formula  symmetry  system  method  result
MgZnNa4Si2Se8  Amm2  at 1 GPa  HSE06  mean atomic volume 26 Å^3/atom
cubic Hf$_{4}$Zr$_{4}$Mo$_{3}$WIr$_{4}$  #215  +1.5% biaxial strain in the (001) plane  HSE06  density of states N(E) averaged over approximately E$_{F}$ ± 0.4 eV 0.670 states/eV per atom; strain energy per atom 9.965 meV/atom; direction-averaged in-plane stress σ$_{ip}$ (positive for tension) 6.038 GPa